Calculated properties

Formula  Space group  Functional  Result
CrCoNiRh  Pmmm  r2SCAN  C44 162 GPa; C55 153 GPa; C66 142 GPa
Rh6Ga5Al  Immm  r2SCAN  C11 327 GPa; C12 168 GPa; C13 145 GPa; C22 291 GPa; C23 168 GPa; C33 327 GPa
Hf5Ru4Cu  P4/mmm  r2SCAN  C11 359 GPa; C12 108 GPa; C13 116 GPa; C33 311 GPa; C44 83.1 GPa; C66 78.5 GPa
C16H24N6O8  P-1  r2SCAN+rVV10  C45 12.1 GPa; C46 8.2 GPa; C56 7.6 GPa
strontium orthotellurate  P21/c  r2SCAN  C46 9.5 GPa
CaLaAgFeO6  P1  r2SCAN+U  C44 68.3 GPa; C55 53.1 GPa; C66 36.7 GPa; C14 5.2 GPa; C15 -0.3 GPa; C16 -23.2 GPa
In3ZrF7  P1  r2SCAN+rVV10  C24 -4.2 GPa; C25 3.8 GPa; C26 0.8 GPa; C34 1.5 GPa; C35 -1.2 GPa; C36 -3.6 GPa
EuZnSi  P63/mmc  r2SCAN  C11 151 GPa; C12 26.4 GPa; C13 32.4 GPa; C33 75.7 GPa; C44 46.5 GPa
CdH10C8O12  P-1  r2SCAN+rVV10  C11 69.8 GPa; C12 42.7 GPa; C13 20.9 GPa; C22 64.3 GPa; C23 27.8 GPa; C33 47.3 GPa
ordered PdGe0.75Si0.25  Pm  r2SCAN  C46 0.5 GPa
Ba2CrMoO6  I4/mmm  r2SCAN+U  C11 310 GPa; C12 87.5 GPa; C13 101 GPa; C33 325 GPa; C44 97.3 GPa; C66 98.3 GPa
Mg2Co  Fddd  r2SCAN  C11 119 GPa; C12 52.5 GPa; C13 28.2 GPa; C22 126 GPa; C23 33.2 GPa; C33 137 GPa
BiCoF6  P-1  r2SCAN+U  C24 15.9 GPa; C25 -10.4 GPa; C26 -1.8 GPa; C34 0.2 GPa; C35 -1.1 GPa; C36 -0.1 GPa
CoNi2CuAl4  R-3m  r2SCAN  C11 316 GPa; C12 99.0 GPa; C13 73.3 GPa; C33 344 GPa; C44 82.1 GPa; C14 -38.8 GPa
SrCuF4  Cmc21  r2SCAN  C44 21.9 GPa; C55 36.1 GPa; C66 29.6 GPa
Ba2Mg12Si7  P-3  r2SCAN  C15 3.7 GPa